crystal, symmetry, system, theory, remark, result, measured
O7 Si3, P1, -, r²SCAN, -, energy of formation -2.54 eV/atom, -
"1.4 µm of GaP, doped to 1.5e16 cm⁻³", -, -, GGA-PBEsol, -, energy above the binaries 0.0 meV per atom, -
ilmenite CdSnO3, R-3, -, HSE, -, computed least direct gap 2.92 eV, band gap 3.07 eV (ilmenite)
Ce1 Li2 P2, P-3m1, -, r²SCAN, -, net moment 0.00 μB/atom, -
Cu1 Na1 S2 Zn1, P3m1, -, r²SCAN, -, energy of formation -0.86 eV/atom, -
Ba2 N2 Th1, P-3m1, -, r2SCAN+rVV10, -, energy of formation -1.12 eV/atom, -
F6 Pb2 Pd1, C2/m, Tl substituting for Pb, "r2SCAN, against HSE06's band edges", -, "defect's donor level, below the conduction-band bottom 2.46 eV; dopant's acceptor level above the valence-band top 1.22 eV; defect's deepest level, from the nearer band edge 1.22 eV", -
Ge4 Mg2 O18 Te1 Zn5, P3, -, r²SCAN, -, binding energy of a hydrogen-like donor 28.92 meV; orbital radius of a hydrogen-like donor 19.1 Å; static permittivity that screens a point charge 13.0, -
"TiN: the TiN(001) surface with 1 Hf, 1 N and 2 H added, structure a74be2", -, -, PBEsol, -, energy from the start -0.37 eV, -
As2 Fe2 Pd1 Se4, P2_1/c, -, r2SCAN+rVV10, -, energy of formation -0.25 eV/atom, -
"aluminum-doped 4H-SiC with a doping concentration of 10^20.15 cm⁻³, annealed at 1200 °C after growth at 2200 °C, an anion share of 1 and a hydrogen pressure of 10^−1 bar", -, -, HSE06 defect energies in mass action, "hydrogen from H2 or its compound with the anion, whichever gives it the lower chemical potential", log10 of the holes per cm³ 19.14; log10 of the compensating charge per cm³ 17.12; supersaturation -0.142 eV, -
CrIr, Pmma, "(011) surface, no spin", r²SCAN, -, work function 4.83 eV, -
(110) Ba1 Pt4 Rb1 surface, F-43m, -, r2SCAN+rVV10, -, work function 2.96 eV, -
"AlInAs2 on InAs at +0% strain, cation first, with Ge–Ge pairs", -, -, GGA-PBEsol, -, size of the barrier's strain 3.50 %, -
(001) Mo1 O6 U1 surface, P2_1/m, -, r2SCAN+rVV10, -, ionization energy 9.15 eV, -
"crystal of CuGaSe2 with lithium doping of 10^18.5 per cm³, thermally annealed at 350 °C following 350 °C growth at anion share 1 and copper share 0.76 under hydrogen at 10^−2 bar", -, -, r2SCAN, -, acceptor level 0.0408 eV; log10 of the compensating charge per cm³ 17.3, -